crystal & symmetry & theory & bulk modulus [GPa] \\
\hline
IrPd2 & Cmmm & PET-OMat-S (machine-learned potential) & 204 \\
InN3ScY & Imm2 & DFT (PBE) & 167 \\